{"formula": "Cu substituting for one Ti atom at a depth of 0.4 Å in Si/Ti-terminated TiSi(210)", "case": "axes b < c < a", "xc": "rev-vdW-DF2", "remark": "this method missed its lab check on pure metals", "ΔE_sub (Cu from Cu(s), Ti to Ti(s)) [eV]": 1.33, "impurity segregation energy, E(this site) − E(same site type 5.1 Å deep) [eV]": -1.53}
{"formula": "H at the Σ3 (112)[1-10] symmetric tilt grain boundary in fcc Ir", "case": "interstitial, 5.52 solute atoms per nm²", "xc": "r²SCAN", "shortest hydrogen-iridium distance [Å]": 1.76, "hydrogen solute charge by Bader partitioning [e]": -0.10, "increase in normal expansion over the pure, solute-free grain boundary [Å]": 0.11}
{"formula": "clean RuAl(110) slab", "case": "C atom (bonded to O and 2 C) of intact adsorbed phenol, coverage 1.00 per nm²", "xc": "r2SCAN ΔSCF on r2SCAN+rVV10 geometries", "remark": "its lab check passed, but had no case like this", "BE(C 1s) relative to the Fermi edge with single-line experimental calibration [eV]": 285.83}
{"formula": "ordered Hf0.5Zr0.5O2", "sg": "Pc", "case": "N(O) defect, on the O site with 1 Hf + 2 Zr neighbours at a mean 2.11 Å, net spin 0 μB at charge +3 and 1 μB at charge +2, in a metastable form at charge +2", "xc": "HISS", "remark": "it has rearranged away from the named sites; a lower electronic state was found; the carrier changes its orbital on the way; one vibration describes it poorly; the host also self-traps holes; such barriers missed their lab check, and real ones can be far lower", "classical barrier for hole capture at charge state +2 (configuration-coordinate diagram) [eV]": 0.11, "E_b (Marcus), hole capture, q = +2 [eV]": 0.09}
{"formula": "gas-phase addition Mo((CH3)3CN)2Cl2 + SiH4 → MoH(SiH3NC(CH3)3)((CH3)3CN)Cl2", "xc": "PW6B95-D3(BJ)//ωB97X-D3(BJ)", "remark": "not checked against measurements", "H(TS) − H(separated reactants) at 298 K on the singlet (S = 0) surface [kJ mol⁻¹]": 68.1}
{"formula": "the aqueous conversion of [WO2(C6H4O2)2]²⁻ (distorted octahedral, singlet, ligand bound by 4 phenolic O) to [WO2(C6H4O2)(C6H5O2)(OH)]²⁻ (octahedral, singlet, ligand bound by 3 phenolic O, protonated at phenolic O)", "case": "balanced by liquid water; ligand, in any protonation state: catecholate", "xc": "LC-ωPBE-D3(BJ)/SMD//B3LYP-D4 with no outer waters", "remark": "not checked against measurements", "ΔG°(25 °C) [kJ mol⁻¹]": 22.3}
{"formula": "reaction Ni(CH2CHCH2)(Cp)* → Ni(CH2CHCH2)* + (Cp)* on Ni/Si-terminated NiSi(111) precovered with 1.7 CH2CHCH2 per nm²", "case": "1.16 nm² cell", "xc": "harmonic transition-state theory on r2SCAN+rVV10//rev-vdW-DF2", "remark": "the same calculation in rev-vdW-DF2 missed its lab check on clean surfaces' barriers; no saddle, and the path may rise further; may be too fast, as any rise to the separated fragments isn't counted", "log10(k_f/s⁻¹) at 200 °C": 8.9, "log10(k_f/s⁻¹) at 300 °C": 9.4, "log10(k_f/s⁻¹) at 400 °C": 9.7, "log10 of the reactive uptake coefficient at 300 °C, excluding site blocking by the layer": 0.0}
{"formula": "Ga dangling-bond site backed by three N and substituted with Ge, near the interface of SiO2 on the polar orientations of GaN", "case": "0.6 Å into the GaN from interface 1, the Ga face, (0001), of GaN against SiO2", "xc": "r²SCAN", "remark": "one site in one model; not checked against measurements", "passivation reaction energy (negative if exothermic) exchanging atoms with Ge and α-Ga (Fermi level at mid-gap of GaN) [eV]": 1.15}
{"formula": "HfS2 in space group P-3m1 doped to 3.1×10²⁰ cm⁻³ with N on the S sublattice (1.04% of sites)", "case": "bulk layered crystal, periodic array of neutral dopants, at the undoped r2SCAN+rVV10 lattice, no spin-orbit coupling", "xc": "TASK on r2SCAN+rVV10 geometries", "remark": "the same calculation in HSE06 missed its lab check", "calculated host band gap change from the same number of free holes alone (jellium countercharge, no dopant atoms) [eV]": 0.013, "m*_opt (undoped host + jellium, same hole concentration) [mₑ]": 0.903, "unscreened ħω_p (undoped host, same hole concentration in jellium) [eV]": 0.689}
{"formula": "Hf-O bond cleavage in the Hf(OH)3-OTi(OH)3 cluster model of doped or mixed HfO2 by HCl in aqueous solution", "case": "3 further explicit waters, etchant at 1 mol/L, its parts already together, a path on which the metal first binds the new group", "xc": "r2SCAN-D4/SMD//B3LYP-D4", "remark": "this method missed its lab check; includes the metal's uptake of water; the metal may hold too few waters; forms with a further bridge, which can be much lower, were left out", "G(product complex) − G(separated reactants) at 25 °C [kJ mol⁻¹]": -56.0}
{"formula": "Ge(110), with one H on each top Ge atom", "case": "etch step (*Ge)(*GeH)GeCl2 + HCl(g) → (*GeH)GeCl3 + *GeH (HCl breaking the Ge-Ge back bond; once the site has reacted with 1 HCl), 1.36 nm² cell", "xc": "HSE06-D3(BJ)//r2SCAN+rVV10", "remark": "its k-points omit Γ, so the gap may be too wide", "calculated band gap of the thin slab before the reaction step, including surface states [eV]": 2.11, "HOMO level of the slab before the etch step (E_vac = 0) [eV]": -5.55, "slab LUMO energy vs. vacuum before the reaction step [eV]": -3.44, "calculated energy gap E_g of the thin slab with its surface states after reaction, before product desorption [eV]": 2.24}
{"formula": "(0001)-oriented hexagonal La2O3 with a hydroxylated surface carrying 10.0 OH sites per nm²", "case": "O atom (in CHO2; bonded to C; accepting an H bond from O) of reacted HCOOH (split into CHO2 (on La) and H (on O)), coverage 0.83 per nm²", "xc": "r2SCAN ΔSCF on r2SCAN+rVV10 geometries", "remark": "its lab check passed, but had no case like this; one of several forms of this termination; the surface is metastable, as it has a lower form; the substrate's O line converged slowly; other products may be lower", "O 1s initial-state shift vs. the substrate line [eV]": 1.30}